Simulation summary

Crystal & Space group & Method & Result \\
\hline
chalcopyrite ZnSiAs2 & I-42d & r2SCAN with the gap of HSE06, with independent particles & film k at 193 nm 2.75; optical constant n of the film at a wavelength of 193 nm 1.76 \\
hexagonal Sc$_{3}$N$_{2}$S & P6$_{3}$/mmc & r2SCAN+rVV10, with independent particles & film k at 193 nm 1.61; optical constant n of the film at a wavelength of 193 nm 2.37 \\
Heusler YAu2In & Fm-3m & r2SCAN, with independent particles & film k at 193 nm 1.76; optical constant n of the film at a wavelength of 193 nm 1.46; thickness giving an optical density (OD) of 3 at a wavelength of 193 nm 62 nm \\
monoclinic ScO$_{2}$ & C2/m & r2SCAN with the gap of HSE06, with independent particles & film k at 193 nm 0.30; optical constant n of the film at a wavelength of 193 nm 2.68 \\
trigonal Fe$_{5}$Ge & P$\bar{3}$m1 & r2SCAN, with independent particles & film k at 193 nm 1.67; optical constant n of the film at a wavelength of 193 nm 1.74 \\
orthorhombic Fe$_{5}$Al$_{6}$ & Immm & r2SCAN, with independent particles & film k at 193 nm 2.47; optical constant n of the film at a wavelength of 193 nm 1.77 \\
cubic Bi$_{5}$Se$_{8}$ & F$\bar{4}$3m & r2SCAN, with independent particles & film k at 193 nm 1.77; optical constant n of the film at a wavelength of 193 nm 0.88 \\
cubic Sc$_{3}$Se$_{3}$S & Pm$\bar{3}$m & r2SCAN+rVV10, with independent particles & film k at 193 nm 1.49; optical constant n of the film at a wavelength of 193 nm 1.60 \\
tetragonal BaLaBi & I4/mmm & r2SCAN, with independent particles & film k at 193 nm 1.82; optical constant n of the film at a wavelength of 193 nm 1.01 \\
Fe2MoAl & Fm-3m & r2SCAN, with independent particles & film k at 193 nm 1.86; optical constant n of the film at a wavelength of 193 nm 1.52; thickness giving an optical density (OD) of 3 at a wavelength of 193 nm 59 nm \\
rhombohedral Ba$_{2}$Hg$_{3}$Tl$_{3}$ & R3m & r2SCAN, with independent particles & film k at 193 nm 1.05; optical constant n of the film at a wavelength of 193 nm 0.81; thickness giving an optical density (OD) of 3 at a wavelength of 193 nm 107 nm \\
monoclinic Sr$_{2}$PrSbO$_{6}$ & P2$_{1}$/c & r2SCAN with the gap of HSE06, with independent particles & film k at 193 nm 0.27; optical constant n of the film at a wavelength of 193 nm 2.56 \\
monoclinic Sc$_{3}$Bi$_{2}$Te & C2/m & r2SCAN, with independent particles & film k at 193 nm 1.95; optical constant n of the film at a wavelength of 193 nm 1.56 \\
Fe13Co2 & C2/m & r2SCAN, with independent particles & film k at 193 nm 1.61; optical constant n of the film at a wavelength of 193 nm 0.82 \\
Ir2MnGa & Fm-3m & r2SCAN, with independent particles & film k at 193 nm 2.13; optical constant n of the film at a wavelength of 193 nm 1.65; thickness giving an optical density (OD) of 3 at a wavelength of 193 nm 51 nm \\
Y2CuO4 & Cmce & r2SCAN+U with the gap of HSE06, with independent particles & film k at 193 nm 0.27; optical constant n of the film at a wavelength of 193 nm 2.24 \\